Calculated properties

| formula | space group | theory | remark | lowest optical-branch frequency at the BZ center (negative for an imaginary mode) [1/cm] |
|---|---|---|---|---|
| Cd2S3SeSn2 | I4/mmm | PET-MAD-S 1.6 (machine-learned potential) | - | -81.58 |
| Ni4Ta3 | I4/mmm | EAM (force field) | doubtful: it relaxed to a cell whose proportions differ from the given one's by over 8% | 57.75 |
| CCdHfNb | P2/m | MACE-MPA-0 (machine-learned potential) | - | 62.10 |
| Co4PdPt | P3m1 | PET-OMat-S (machine-learned potential) | - | 47.76 |